Simulation summary

PtCoSi4 in #166 | r2SCAN meta-GGA | ρλ product along [001]: 23.46 10⁻¹⁶ Ω m²
AlYO3 in #11 | DFT-LDA | formation enthalpy: -3.64 eV per atom [expt.: AlYO3 (perovskite, Pnma): formation enthalpy -1813.4 kJ/mol (298 K)]
alpha-Ti, -1.2% biaxial strain in the (10-10) plane | DFT (PBEsol) | min. optical phonon freq. at Γ (imag. as negative): 126.7 cm⁻¹
CdZnP4 in #7, +1.5% shear strain between [010] and [001] | PET-OMat-S (machine-learned potential) | E_strain: 0.551 meV per atom | shear stress: 0.518 GPa
VMo3Ta2C3 in #156 | PET-OMAD-S (machine-learned potential) | bulk modulus B0: 245 GPa
CsHgBrICl in P21/m | DFT (PBEsol) | CBM effective mass: 0.58 mₑ
TaSb2 in #139 | DFT (PBEsol) (remark: doubtful) | ⟨vF⟩: 7.413 10⁵ m/s
TiAg2Se3 in #44 | DFT (PBEsol) | V/N: 24.9 Å³ per atom
RhLiNa2H6 in #225 | r2SCAN meta-GGA | total (electronic + ionic) dielectric constant: 10.3
Ge2Si3C3 in P3m1, +4.5% shear strain between [11-20] and [1-100] | GFN1-xTB (tight binding) | density of states within about 0.2 eV of the Fermi energy: 0.234 states/eV per atom | E_strain: 8.059 meV per atom | shear stress: 3.933 GPa
Sn4SrSe5 in #71, -2% uniaxial strain along [010] | r2SCAN meta-GGA | min. optical phonon freq. at Γ (imag. as negative): -41.11 cm⁻¹
Pb3Sr2BaS6 in #12 | r2SCAN meta-GGA | total (electronic + ionic) dielectric constant: 34.3
AlCuNiTi in #216, +0.5% biaxial strain in the (001) plane | DFT (PBEsol) | V/N: 12.8 Å³ per atom
PtK2Te2 in #36 | SevenNet-0 (machine-learned potential) | min. optical phonon freq. at Γ (imag. as negative): 11.40 cm⁻¹
InAg3Zr4 in #123 | HSE06 hybrid DFT | density of states within about 0.2 eV of the Fermi energy: 0.869 states/eV per atom
Ga2TiMg in #123, +0.8% uniaxial strain along [001] | r2SCAN meta-GGA | V/N: 16.2 Å³ per atom
LaFeGa5 in P4/mmm | HSE06 hybrid DFT (remark: not the ground state; doubtful) | min. optical phonon freq. at Γ (imag. as negative): 52.08 cm⁻¹
W7Mo in #123 | r2SCAN meta-GGA | ρph(300 K) in the ab plane: 5.723 μΩ·cm | ρc (phonon-limited, 300 K): 5.678 μΩ·cm | EPC constant λ: 0.265 | electronic mean free path at T = 300 K: 17.71 nm
kesterite-type ZnCu2GeS4, +3% biaxial strain in the (110) plane, other dimensions held | rev-vdW-DF2 | E_strain: 18.08 meV per atom | average in-plane normal stress (+ tensile, − compressive): 4.576 GPa
Sc2GaAlN4 in P4/mmm, at 4.5 GPa | HSE06 hybrid DFT | theoretical band gap: 1.66 eV
V2Ta2C3 in #160 | DFT (PBEsol) | min. optical phonon freq. at Γ (imag. as negative): 87.17 cm⁻¹
Cu2MgSiS2Se2 in #5 | DFT (PBEsol) | theoretical band gap: 1.21 eV
Ti2WCu in P4/mmm, on the lattice of Ti2WAl | r2SCAN meta-GGA | density of states within about 0.2 eV of the Fermi energy: 0.972 states/eV per atom | ⟨vF⟩: 3.316 10⁵ m/s | direction-averaged Drude plasma frequency: 4.490 eV | ab-plane unscreened plasma frequency: 4.643 eV | intraband plasma energy for polarisation parallel to the c axis: 4.168 eV | direction-averaged resistivity scaling figure of merit (ρ0λ): 8.971 10⁻¹⁶ Ω m²
Pd2B in #58, -3.6% biaxial strain in the (100) plane, other dimensions held | DFT (PBEsol) (remark: without LO-TO splitting) | maximum zone-center phonon frequency (no LO-TO splitting): 668 cm⁻¹